Within rev-vdW-DF2, the band of the Si-O stretch of O bonded to Hf and Si (mixed with the Hf-O stretch of O bonded to Hf and Si; one mode per cell) at the reacting site before the step O-HfCl2(OH)* + H2O → O-HfCl(OH)2* + HCl (earlier: HfCl4 binds at O-H and loses Cl as HCl, then H2O replaces the grafted group's Cl with OH, releasing HCl) on α-cristobalite SiO2(101) slab bearing 4.9 single silanols (≡Si-OH) per square nanometer of surface (A_cell = 1.6 nm²) (remark: such values missed their lab check in r2SCAN+rVV10) is found to have a harmonic vibrational frequency of 983 cm^-1.